DFT results

lutetium-doped wurtzite GaN (33.3% of cation sites), (0001) film, biaxial strain ε = +3%, one Ga32Lu16N48 quasirandom cell, no domain walls by DFT (LDA) (remark: not checked against measurements) => piezoelectric coefficient e33 2.66 C/m², piezoelectric coefficient e31 -0.52 C/m², piezoelectric coefficient e15 -0.14 C/m², e31,f -2.12 C/m²
AlN (wurtzite), Mg content 8.33% and Zr content 8.33% of cation sites, (0001) film, biaxial strain ε = +3%, one Al40Mg4Zr4N48 quasirandom cell, no domain walls by DFT (LDA) (remark: not checked against measurements) => piezoelectric coefficient e33 3.09 C/m², piezoelectric coefficient e31 -0.62 C/m², piezoelectric coefficient e15 -0.16 C/m², e31,f -2.54 C/m²
wurtzite GaN with B on 8.33% of the cation sites, (0001) film at +1% biaxial strain, one quasi-random Ga44B4N48 cell, single domain by r2SCAN+rVV10 (remark: not checked against measurements) => piezoelectric coefficient e33 0.76 C/m², piezoelectric coefficient e31 -0.28 C/m², piezoelectric coefficient e15 -0.19 C/m², e31,f -0.47 C/m²
wz-AlN containing Mg and Hf at overall cation-site fractions of 12.5% and 12.5%, with the dopants filling consecutive (0001) cation layers in turn, relaxed lattice, Al36Mg6Hf6N48 simulation cell, single ferroelectric domain by DFT (LDA) (remark: not checked against measurements) => piezoelectric coefficient e33 1.44 C/m², piezoelectric coefficient e31 -0.51 C/m², piezoelectric coefficient e15 -0.45 C/m², e31,f -1.06 C/m²